Calculated properties

Ni3ZnO7 (nickel zinc oxide) (space group R-3) by AM05 -> electron effective mass 1.60 mₑ
SrPbV2O8 (strontium lead vanadium oxide) (space group P-3) by r²SCAN (remark: doubtful) -> electron effective mass 6.86 mₑ
boron antimonide (space group P4_2/mnm) by PBEsol+D3(BJ) -> electron effective mass 0.35 mₑ
LaH2Br (space group R-3m), +1.5% shear strain between [11-20] and [0001] by vdW-DF -> electron effective mass 3.54 mₑ
Ca2ZnWO6 (calcium zinc tungsten oxide) (space group I4/m) by GGA-PBEsol (remark: doubtful) -> electron effective mass 2.28 mₑ
Nb4Ir4Ga2BiSb (space group I-4), +4.5% shear strain between [110] and [001] by GGA-PBEsol (remark: doubtful) -> electron effective mass 0.24 mₑ
lutetium oxybromide (space group Pmmn), on the lattice of ScOBr by r²SCAN+rVV10+SOC -> electron effective mass 0.71 mₑ
CsRb2Ag3As2 (cesium rubidium silver arsenide) (space group R-3m), -4.5% biaxial strain in the (0001) plane by HSE -> electron effective mass 0.28 mₑ
BaLi2GeSSe3 (space group P1) by r²SCAN -> electron effective mass 0.41 mₑ
C4H6N2Se3 (space group P2_1/c) by HSE06+D3 (remark: doubtful: two programs disagree under rVV10) -> electron effective mass 2.97 mₑ
Sn2MgO3 (tin magnesium oxide) (space group Pmn2_1), +1% biaxial strain in the (001) plane by HSE -> electron effective mass 0.46 mₑ
ScSeTe (space group P-1) by mTASK -> electron effective mass 0.48 mₑ
RbGaP (rubidium gallium phosphide) (space group C2/m) by GGA-PBEsol -> electron effective mass 0.22 mₑ
C8H2Cl4O4 (space group C2/m), at 6 GPa by rVV10 -> electron effective mass 2.06 mₑ
AuC6F5 (space group Cmcm) by rSCAN -> electron effective mass 0.92 mₑ
Sr3PbO4 (strontium lead oxide) (space group Pm-3m) by PBEsol+U -> electron effective mass 0.31 mₑ